optB86b-vdW gives monoclinic Pt3GeSi2 (space group Cm) (in the Pt3PdSi2 lattice) a calculated band gap of 0.0 eV.
DFT (PBEsol) gives orthorhombic NbCr2C2N (space group Amm2) a formation energy of -0.4 eV/atom.
HSE06 hybrid DFT gives trigonal CsYSnCl6 (space group P312) (under biaxial strain of -2.25% in the (0001) plane, other dimensions fixed) a calculated band gap of 4.9 eV.
r2SCAN+D3(BJ)-ATM+SOC gives hexagonal Zr2ZnAl3 (space group P63/mmc) a density of states within about 0.4 eV of the Fermi level of 0.512 states/eV per atom.